DFT results

With LDA on r²SCAN+rVV10 geometries, we obtain for a free-standing HfO2 slab (parent phase: tetragonal P42/nmc, orientation: (101), cation layers: 5) (indexed on a 3.6 × 3.6 × 5.2 Å cell, with 4 H2O taken up on each face per 45 Å² cell) (remark: the same calculation in r2SCAN+rVV10 missed its lab check; it may have no barrier to the lower form; only metastable) a γ_surf (mean of both faces, relative to the crystal and free H2O at 0 K) of -0.78 J/m2 and a mean H2O uptake energy per molecule, relative to the adsorbate-free film (negative if downhill) of -1.571 eV.